Simulation summary

When a Cl atom (bonded to Hf; one of 4 alike) of intact adsorbed HfCl4 on hydroxylated α-quartz SiO<sub>2</sub>(0001) (9.7 geminal OH/nm²) (coverage = 0.70/nm2) is calculated with r²SCAN ΔSCF on r²SCAN+rVV10 geometries (remark: its lab check passed, but had no case like this), the Cl 2p3/2 BE (vs. E<sub>vac</sub> of the adsorbate-free surface, one-point calibration to experiment) is 204.19 eV.